Simulation summary

Q: What does ωB97M-V/SMD//B3LYP-D4 with no outer waters give for the aqueous conversion of [Sc(C10H12N2O8)(H2O)]⁻ (distorted pentagonal bipyramidal, singlet, ligand bound by 2 amine N and 4 carboxyl O) to [Sc(C10H12N2O8)(H2O)2]⁻ (dodecahedral, singlet, ligand bound by 2 amine N and 4 carboxyl O) (balanced by liquid water; ligand, in any protonation state: ethylenediaminetetraacetate) (remark: not checked against measurements)?
A: The standard Gibbs energy change at 25 °C is 5.7 kJ/mol.

Task: estimate the r2SCAN+rVV10 result for a C atom (in CO; bonded to O, and to Si and Ge of the surface) of reacted CO (inserted into a surface Ge-Si bond) on Si0.5Ge0.5(100), with OH on each dimer's Si and H on its Ge, on alternate sides of the row (coverage 0.82 per nm²) (remark: one random arrangement of the alloy; other products may be lower).
Answer: bond length C-O 1.22 Å, bond length C-Si (to the surface) 1.94 Å, bond length C-Ge (to the surface) 2.03 Å and height above the adsorbate-free surface's top heavy atom -0.5 Å